Computed values

When RaVF₆ (radium vanadium fluoride) in R-3m, #166 is calculated with LAK (remark: doubtful: it includes the strain energy of another functional's geometry), the formation energy is -3.7 eV per atom.

When PdCuZn₄ intermetallic in C2/m, #12 is calculated with DFT-r2SCAN, the volume is 13 Å³ per atom.

We ran DFT-r2SCAN on YGeTaO₆ in P312, #149 (-1% equibiaxial strain in (0001)) and found that its median energy of the optical transitions is 9.596 eV, its energy relative to the unstrained cell is 2.969 meV/atom and its mean in-plane stress, positive in tension is -3.671 GPa.

When Ag3Mn3VTe8 in R-3m is calculated with DFT-PBEsol, the density of states within about 0.4 eV of the Fermi level is 0.543 states/eV per atom, the spin polarisation near the Fermi level is 31.45 %, the shear modulus (Hill average) is 18.75 GPa, the Young's modulus (Hill average) is 50.32 GPa, the elastic constant C11 is 77.97 GPa and the elastic constant C12 is 28.76 GPa.